Within rev-vdW-DF2, an adlayer of dmpd on Ru(10-15) (1.69 nm² cell, dmpd: 2,4-dimethylpentadienyl) is found to have a work function (0.6 per nm²) of 4.40 eV, a mean Bader charge per adsorbate (0.6 per nm²) of -0.45 e, a work function (1.2 per nm²) of 4.01 eV, a mean Bader charge per adsorbate (1.2 per nm²) of -0.50 e, a work function (1.8 per nm²) of 3.78 eV and a mean Bader charge per adsorbate (1.8 per nm²) of -0.50 e.